First-principles data

According to harmonic transition-state theory on RPBE//rev-vdW-DF2, the reaction IrCp(CO)2* + O* → Ir(CO)2* + cyclo[CH(O)CHCHCHCH]* on Ir(111) precovered with 7.4 O per nm² (1.61 nm² of surface per periodic cell) (remark: the barrier may be far too high, as the path may not begin at the reactant's lowest pose; the barrier may be too low, as DFT didn't follow the whole path; a lower path may have been missed; DFT didn't follow the whole path; may be too fast, as any rise to the separated fragments isn't counted) has a lg(k<sub>f</sub>/s⁻¹) at 200 °C, site-normalised, unit coverages of -16.4, a lg(k<sub>f</sub>/s⁻¹) at 300 °C, site-normalised, unit coverages of -11.2 and a lg(k<sub>f</sub>/s⁻¹) at 400 °C, site-normalised, unit coverages of -7.6.
According to harmonic transition-state theory on optB88-vdW//rev-vdW-DF2, the dissociation of adsorbed CH<sub>3</sub>CH<sub>2</sub>I into adsorbed CH<sub>2</sub>CH<sub>2</sub>I and H on C<sub>6</sub>H<sub>6</sub>-precovered Mo(110) (1.7 C<sub>6</sub>H<sub>6</sub> per nm²) (1.75 nm² of surface per periodic cell) (remark: the same calculation in rev-vdW-DF2 missed its lab check on clean surfaces' barriers; the saddle is mainly another motion than the bond's breaking; may be too fast, as any rise to the separated fragments isn't counted; a reactant or product has no intact minimum; further bonds break past the saddle) has a 200 °C forward rate constant, log10(k/s⁻¹) of 13.0, a 300 °C forward rate constant, log10(k/s⁻¹) of 12.9 and a 400 °C forward rate constant, log10(k/s⁻¹) of 12.9.
According to harmonic transition-state theory on RPBE//rev-vdW-DF2, *CCCHCHO → *CCCHCO + *H over Rh(100) has a 200 °C forward rate constant, log10(k/s⁻¹) of 7.5, a 300 °C forward rate constant, log10(k/s⁻¹) of 8.5, a 400 °C forward rate constant, log10(k/s⁻¹) of 9.3 and a log10 of the reverse reaction rate per site in s⁻¹ at unit coverages and 300 °C of 5.9.
According to harmonic transition-state theory on r2SCAN+rVV10//rev-vdW-DF2, the reaction Ru(PhEt)(chd)* → Ru(cyclo[C(CH2CH2)CHCHCHCHCH])(chd)* + H* on Ru(10-15) precovered with 1.2 PhEt per nm² (1.69 nm² cell, PhEt: ethylbenzene, chd: 1,3-cyclohexadiene) (remark: the same calculation in rev-vdW-DF2 missed its lab check on clean surfaces' barriers; an adsorbate's ring lies on the surface, and has nearly left its metal; may be too fast, as any rise to the separated fragments isn't counted) has a 200 °C forward rate constant, log10(k/s⁻¹) of 3.4, a 300 °C forward rate constant, log10(k/s⁻¹) of 5.0 and a 400 °C forward rate constant, log10(k/s⁻¹) of 6.1.